DFT results

Q: What does r²SCAN give for ErZrBi (P4/nmm) (6 GPa)?
A: The magnetization M is 0.91 μB/atom.